Calculations on the etch step (*O)Si(OH)3 + H2O(g) → *OH + Si(OH)4(g) (H2O breaking the last Si-O back bond; once the site has reacted with 2 H2O) on amorphous SiO2 with 1.4 free OH per nm² (at the Si that starts bonded to O at 1.62, O at 1.63, O at 1.63 and O at 1.64 Å, whose 1.64 Å bond breaks, 1.45 nm² cell) with transition-state theory on RPBE//r²SCAN+rVV10 (remark: r2SCAN+rVV10 missed its lab check on barriers; a higher saddle may lie on the way; one patch of a glass that a learned potential made; one site of one small amorphous model; the barrier may be largely the molecule's release from another site; the surface is metastable, as it has a lower form) yield a log₁₀ of the barrier-crossing rate (s⁻¹ per free site) from the gas phase at 250 °C and 1 Torr of -11.6, a log₁₀ of the barrier-crossing rate (s⁻¹ per free site) from the gas phase at 600 °C and 1 Torr of -6.3, a decadic logarithm of the barrier-crossing rate constant in s⁻¹ from the adsorbed state at 25 °C of -19.0, a decadic logarithm of the barrier-crossing rate constant in s⁻¹ from the adsorbed state at 250 °C of -5.1 and a decadic logarithm of the barrier-crossing rate constant in s⁻¹ from the adsorbed state at 600 °C of 2.3.